r2SCAN meta-GGA predicts that Na5AuSb2 (P6_3/mmc) (no spin) has a heat of formation of -0.55 eV atom⁻¹.
r2SCAN meta-GGA gives LiBSe2 (I-42d) a mass density of 4.10 g/cm³, a formation energy ΔEcp relative to the most competing phases of 9 meV per atom and an E_coh per atom of 3.87 eV atom⁻¹.
r2SCAN+rVV10 gives TlLuMg3S5 (Pmm2) a heat of formation of -1.66 eV atom⁻¹.
GGA-PBEsol predicts that Ta2Ni9Be (P-3m1) has a heat of formation of -0.32 eV atom⁻¹.
Experimentally, VOBr (Pmmn) has a density of 4.53 g/cm³ (X-ray density). GGA-PBE predicts that VOBr (Pmmn) has a mass density of 3.96 g/cm³, a formation energy ΔEcp relative to the most competing phases of 52 meV per atom, an E_coh per atom of 4.91 eV atom⁻¹ and a Fermi-level density of states of 0.85 per eV per atom.
GGA-PBE predicts that Ba2Lu2O4Te (Cmmm) has a calculated minimum direct band gap of 1.27 eV.
r2SCAN meta-GGA predicts that YZnGa (P-6m2) has a volume per atom of 19.9 Å3/atom.
Measurements on ZnSnP2 (chalcopyrite, I-42d) find a density of 4.52 g/cm³ (298 K, X-ray). r2SCAN meta-GGA predicts that ZnSnP2 (R3m) has a mass density of 4.51 g/cm³, a formation energy ΔEcp relative to the most competing phases of 57 meV per atom and an E_coh per atom of 3.09 eV atom⁻¹.
r2SCAN meta-GGA predicts that ν-DyBO3 has a volume per atom of 11.0 Å3/atom.
r2SCAN+rVV10 predicts that K2ZnI4 (P2_1) has a shear modulus of 6 GPa and a Young's modulus of 15 GPa.
r2SCAN+rVV10 predicts that Hg3RuS2F6 (P-3m1) has a volume per atom of 18.2 Å3/atom.
GGA-PBE predicts that Ba2MgCd3Bi4 (P-4m2) has a heat of formation of -0.48 eV atom⁻¹.
r2SCAN meta-GGA gives KLi(NO3)2 (R-3) a volume per atom of 12.5 Å3/atom.
r2SCAN meta-GGA gives Sr2CaWO6 (P2_1/c) a mass density of 5.93 g/cm³, a formation energy ΔEcp relative to the most competing phases of -43 meV per atom and an E_coh per atom of 6.13 eV atom⁻¹.
r2SCAN+U gives CuVF7 (Imma) a heat of formation of -2.46 eV atom⁻¹.
r2SCAN+rVV10 predicts that a (010)-oriented SrBiO2Cl surface (Cmcm) has a surface energy γ of 0.48 J m-2.
r2SCAN meta-GGA gives Sc4Fe2AlSi3 (P-1) a calculated VBM–CBM gap of 0.00 eV.
r2SCAN meta-GGA predicts that Ca2Ir7Pt2B6 (C222) has a heat of formation of -0.54 eV atom⁻¹.
r2SCAN meta-GGA gives SnGe2O6 (P4_2/mnm) a heat of formation of -1.80 eV atom⁻¹.
GGA-PBE predicts that TaNi4 (I4/m) has a heat of formation of -0.26 eV atom⁻¹.
r2SCAN meta-GGA gives NaTaN2 (R-3m) a mass density of 8.10 g/cm³, a formation energy ΔEcp relative to the most competing phases of -166 meV per atom and an E_coh per atom of 5.77 eV atom⁻¹.
HSE06 hybrid DFT gives BaFe2OSe2 (Pmmn) a calculated minimum direct band gap of 3.08 eV.
r2SCAN+U gives Ni3UO6 (I4/mmm) a volume per atom of 11.2 Å3/atom.
G₀W₀@r2SCAN, before the exciton predicts that BaB2O4 (P2_1/c) has a calculated Eg (G0W0, no excitonic correction) of 8.46 eV.
r2SCAN meta-GGA gives Mo5O14Cl2 (Cm) a volume per atom of 15.5 Å3/atom.
r2SCAN+rVV10 gives CsGdBeTe3 (Cmcm) a volume per atom of 35.0 Å3/atom.
GGA-PBE gives W3As2O12 (P31m) a mass density of 5.42 g/cm³, a formation energy ΔEcp relative to the most competing phases of 23 meV per atom and an E_coh per atom of 5.90 eV atom⁻¹.
r2SCAN+U predicts that Ca2La2Ni2O7 (C2/m) has a heat of formation of -2.78 eV atom⁻¹.
r2SCAN meta-GGA gives Lu2Rh17 (R-3m) a heat of formation of -0.13 eV atom⁻¹.
r2SCAN meta-GGA gives FeTiN2 (P6_3/mmc) a net spin moment of 0.00 Bohr magnetons per atom.
r2SCAN+rVV10 gives AgCa2YSe4 (Cmmm) a volume per atom of 24.9 Å3/atom.
HSE06 hybrid DFT predicts that SrYCuS3 (Cmcm) has a heat of formation of -1.90 eV atom⁻¹.